Calculated properties

- Sc4BiSb3 in No. 139: r²SCAN+rVV10 maximum ρλ over the transport axes 54.3 ×10⁻¹⁶ Ω m²
- Zr5CoRu4 in No. 123: r²SCAN maximum ρλ over the transport axes 23.6 ×10⁻¹⁶ Ω m², transport spin polarization Pt -1 %
- La6Ag2O in No. 14: r²SCAN maximum ρλ over the transport axes 46.4 ×10⁻¹⁶ Ω m²
- WRhIr2 in Amm2: r²SCAN maximum ρλ over the transport axes 12.9 ×10⁻¹⁶ Ω m²
- YAuSi3 in No. 10: r²SCAN maximum ρλ over the transport axes 60.2 ×10⁻¹⁶ Ω m²
- Y6Bi2As3Te in C2/m: r²SCAN+rVV10 maximum ρλ over the transport axes 46.3 ×10⁻¹⁶ Ω m²
- Pd8Au2Sn in C2/m: r²SCAN maximum ρλ over the transport axes 17.7 ×10⁻¹⁶ Ω m²
- Sc3Hf4 in P63/m: r²SCAN maximum ρλ over the transport axes 22.9 ×10⁻¹⁶ Ω m²
- Ba8RhAu4 in No. 166: r²SCAN maximum ρλ over the transport axes 44.7 ×10⁻¹⁶ Ω m², transport spin polarization Pt 34 %
- Fe2B7 in Pbam: r²SCAN maximum ρλ over the transport axes 82.3 ×10⁻¹⁶ Ω m²
- Sc3Fe4Ge2Si2 in Immm: r²SCAN maximum ρλ over the transport axes 34.9 ×10⁻¹⁶ Ω m²
- Ni6Cu5Sb in No. 10: r²SCAN maximum ρλ over the transport axes 14.9 ×10⁻¹⁶ Ω m²